Computed values

TaPd4 (I4/m) by hybrid DFT (HSE06) -> computed band gap 0.00 eV
Mg1 O4 Ru1 (Pnc2), (001) in-plane biaxial strain of +0.8% by r2SCAN-L -> volume 10.6 Å³ per atom